Within r²SCAN, Ba2Fe2OSe2F2 [I4/mmm] is found to have a V<sub>zz</sub>(O) of -5.16 ×10²¹ V/m², an EFG asymmetry parameter η at the O site of 0.06, a magnitude of the O quadrupole coupling constant of 3.19 MHz, a highest nuclear quadrupole resonance frequency of oxygen of 0.957 MHz, a V<sub>zz</sub>(Se) of -3.57 ×10²¹ V/m² and an EFG asymmetry parameter η at the Se site of 0.00. Within HSE06, Ba<sub>2</sub>F<sub>4</sub>MoO<sub>3</sub> [No. 9] is found to have a computed smallest direct band-gap energy E<sub>g</sub>,dir of 4.70 eV and a computed fundamental gap including spin–orbit effects of 4.69 eV. Within r²SCAN, Ca<sub>2</sub>Cu<sub>3</sub>Ga<sub>2</sub> [No. 12] is found to have a L* value of 81, an a* value of 1, a colour coordinate b* of 7 and a CIELAB chroma C* of 7. Within r²SCAN, Mg14ZrZn [P-6m2] is found to have a mean net atomic charge of Mg from Bader analysis of 0.59 e, a mean net atomic charge of Zr from Bader analysis of -5.79 e and a mean net atomic charge of Zn from Bader analysis of -2.25 e. Within r²SCAN, AsNiPu [No. 194] is found to have a formation enthalpy of -1.0 eV atom⁻¹. Co<sub>4</sub>SrZn<sub>8</sub> [No. 139] was studied in r²SCAN, where its V/N equals 15 Å3/atom. Br<sub>8</sub>Fe<sub>2</sub>RbSr [No. 1] was studied in r2SCAN+U+rVV10, where its magnitude of the Sr quadrupole coupling constant equals 18.6 MHz and its highest nuclear quadrupole resonance frequency of strontium equals 2.86 MHz. Within r2SCAN+U shifted to the HSE06 gap, layered FFeNa<sub>2</sub>O<sub>4</sub>P is found to have a long-wavelength refractive index of 1.59, a high-frequency dielectric constant ε<sub>∞</sub> of 2.54, a n at 589 nm of 1.61, a birefringence Δn at long wavelengths of 0.008, a 589 nm birefringence of 0.009 and a ν<sub>d</sub> of 56. Sc4Pd7Ge6 [Im-3m] was studied in r²SCAN, where its ħω_p equals 2.57 eV, its √⟨v_F²⟩ equals 2.72 ×10⁵ m/s and its electrical resistivity times electron MFP equals 22.2 ×10⁻¹⁶ Ω m². LaZn<sub>3</sub> [No. 59] was studied in r²SCAN, where its imaginary part of the dielectric constant due to interband transitions at 3 eV equals 9.3 and its imaginary part of the dielectric constant due to interband transitions at 5 eV equals 6.9. Al<sub>8</sub>Cu<sub>4</sub>Dy [No. 139] was studied in r²SCAN, where its wavelength of the reflectance dip equals 650 nm and its reflectance at the dip minimum equals 63 %. Within r²SCAN, BiGa<sub>3</sub> [No. 194] is found to have a ratio of absorption cross-section to particle volume for a small sphere suspended in water at wavelengths of 400 to 700 nm of 6.5 μm²/μm³ and a ratio of absorption cross-section to particle volume for a small sphere suspended in water at wavelengths of 700 to 1350 nm of 1.6 μm²/μm³. Sm2PuN4 [Pbam] was studied in r²SCAN, where its energy separation to the next valence band of the same spin equals 0.00 eV. Nb<sub>3</sub>O<sub>10</sub>Sr<sub>4</sub> [No. 139] was studied in r²SCAN, where its product of resistivity and electron mean free path along the least favourable axis equals 67.8 ×10⁻¹⁶ Ω m². Sr2IrIn6 [P-3m1] was studied in r²SCAN, where its D(E<sub>F</sub>) with spin-orbit interaction equals 0.45 per eV per atom. Au<sub>6</sub>Ca<sub>2</sub>Sn [No. 164] was studied in r²SCAN, where its mean net atomic charge of Ca from Bader analysis equals 1.49 e, its mean net atomic charge of Au from Bader analysis equals -0.61 e and its mean net atomic charge of Sn from Bader analysis equals 0.66 e. KN<sub>6</sub>Rb [No. 97] was studied in r2SCAN+SOC, where its SOC-induced valence-band spin splitting equals 0.00 meV and its spin splitting of the conduction band equals 0.00 meV. natroxalate (sodium oxalate) was studied in r²SCAN, where its mean net atomic charge of Na from Bader analysis equals 0.90 e, its mean net atomic charge of C from Bader analysis equals 1.74 e and its mean net atomic charge of O from Bader analysis equals -1.32 e. SbSe<sub>3</sub>Te<sub>2</sub>Y<sub>6</sub> [No. 12] was studied in r2SCAN+rVV10, where its V<sub>zz</sub>(Sb) equals 0.52 ×10²¹ V/m², its EFG asymmetry parameter η at the Sb site equals 0.18, its magnitude of the Sb quadrupole coupling constant equals 6.80 MHz, its highest nuclear quadrupole resonance frequency of antimony equals 2.03 MHz, its V<sub>zz</sub>(Te) equals 4.40 ×10²¹ V/m² and its EFG asymmetry parameter η at the Te site equals 0.07. Mg3Bi [I4/mmm] was studied in r²SCAN, where its imaginary part of the dielectric constant due to interband transitions at 0.5 eV equals 36, its imaginary part of the dielectric constant due to interband transitions at 0.75 eV equals 38, its imaginary part of the dielectric constant due to interband transitions at 1 eV equals 34, its imaginary part of the dielectric constant due to interband transitions at 1.25 eV equals 29, its imaginary part of the dielectric constant due to interband transitions at 1.5 eV equals 27 and its imaginary part of the dielectric constant due to interband transitions at 2 eV equals 24. FrGaHP3O10 [C2] was studied in r²SCAN, where its V/N equals 14 Å3/atom. Within r²SCAN, Ce2NiB10 [Pbam] is found to have a d ln M/d ln V of 4.36 and a bulk modulus under hydrostatic loading of 176 GPa. Within r2SCAN+rVV10, C9H16B10O [P-1] is found to have an oxygen 2p occupation number per atom of 4.6 and a normalized first moment of the occupied O 2p projected density of states about the VBM of -5.02 eV. BiSn2Te4 [Fdd2] was studied in r2SCAN+rVV10, where its product of resistivity and electron mean free path along the least favourable axis equals 78.6 ×10⁻¹⁶ Ω m². Within r²SCAN, CuRhS<sub>4</sub>V [No. 74] is found to have a net magnetization of 0.2 μB per atom. AlBiO<sub>3</sub> [No. 15] was studied in r²SCAN, where its density-of-states mass of conduction electrons equals 0.34 m_e, its CB effective density of states at room temperature equals 5e+18 cm^-3, its energy separation to the next conduction band equals 0.96 eV, its m<sub>h</sub>* equals 1.8 m_e, its density-of-states mass m<sub>d</sub>* for holes equals 3.5 m_e and its effective DOS N<sub>v</sub> (T = 300 K) equals 1.7e+20 cm^-3. Within r²SCAN, Al<sub>2</sub>Na<sub>2</sub>S<sub>6</sub>Sn [No. 12] is found to have a CBM effective mass of 0.84 m_e. AuCa<sub>2</sub>Ga<sub>7</sub> [No. 99] was studied in r²SCAN, where its imaginary part of the dielectric constant due to interband transitions at 0.5 eV equals 40, its imaginary part of the dielectric constant due to interband transitions at 0.75 eV equals 29, its imaginary part of the dielectric constant due to interband transitions at 1 eV equals 20, its imaginary part of the dielectric constant due to interband transitions at 1.25 eV equals 19, its imaginary part of the dielectric constant due to interband transitions at 1.5 eV equals 26 and its imaginary part of the dielectric constant due to interband transitions at 2 eV equals 29. Within r²SCAN, B<sub>2</sub>O<sub>6</sub>Rb<sub>3</sub>Sr [No. 164] (remark: elastically unstable) is found to have an elastic stiffness C11 of 103 GPa, an elastic stiffness C12 of 38.0 GPa, an elastic stiffness C13 of 19.2 GPa, an elastic stiffness C33 of 34.9 GPa, an elastic stiffness C44 of -2.4 GPa and an elastic stiffness C14 of 0.4 GPa. Within r²SCAN, Ca<sub>3</sub>MnN<sub>8</sub>Ta<sub>3</sub> [No. 166] is found to have an average atomic basin volume of calcium from Bader analysis of 11.5 Å³, an average atomic basin volume of manganese from Bader analysis of 7.9 Å³, an average atomic basin volume of tantalum from Bader analysis of 10.1 Å³ and an average atomic basin volume of nitrogen from Bader analysis of 14.1 Å³. Within r2SCAN+SOC, AlFeRh<sub>6</sub> [No. 12] is found to have a magnetocrystalline anisotropy constant of 0.38 MJ/m³ and a magnetic anisotropy ΔE of 0.26 meV per magnetic atom. Hf2Ni9Cu [P4/mmm] was studied in r²SCAN, where its formation enthalpy equals -0.3 eV atom⁻¹.